Simulation summary

When a Ga atom (bonded to 4 O at 1.83 to 1.87 Å) in non-crystalline Ga-Zn oxide of metal composition Ga:Zn = 2:1 (defect-free quenched configuration #1) is calculated with LAK on r2SCAN geometries (remark: such values missed their lab check; a learned potential made the glass), the ⁷¹Ga QCC (C_Q) is -15.6 MHz. When Mg in place of one Rh atom 2.3 Å below the Al/Rh-terminated RhAl(110) surface is calculated with rev-vdW-DF2, the Mg height above the topmost atoms of the clean surface is -2.00 Å, the Mg displacement from the ideal lattice site is 0.26 Å, the nearest-neighbor Mg–Al distance is 2.69 Å, the nearest-neighbor Mg–Rh distance is 2.71 Å, the Bader net atomic charge Q(Mg) is 1.49 e and the largest shift in a host atom's position is 0.34 Å. When butanethiol adsorbed on m-ZrO$_2$($\bar{1}$11) hydroxylated with 4.5 bridging OH nm⁻² (surface cell area 1.33 nm²) is calculated with rev-vdW-DF2//r2SCAN+rVV10 (remark: not checked against measurements; includes a rearrangement of the surface), the molecular adsorption energy (negative if bound) is -1.01 eV. When the CH$_3$OH adsorbate on the mixed molybdenum/nitrogen termination of beta-Mo$_2$N(001) is calculated with r2SCAN+rVV10//rev-vdW-DF2 (remark: the same calculation in rev-vdW-DF2 missed its lab check), the E$_{ads}$ (negative if bound) is -1.10 eV and the E$_{form}$ (ref. CH$_4$(g), H$_2$O(g), H$_2$(g)) is 0.18 eV.